Simulation summary

natrochalcite-type RbH₃Cu₂S₂O₁₀
functional: r²SCAN
remark: not the ground state
mean bond length between the Rb site and its 8 nearest neighbours: 2.856 angstrom

RbOsOBr4 (space group C2/m)
functional: r2SCAN+D3(BJ)
mean bond length between the Rb site and its 8 nearest neighbours: 3.432 angstrom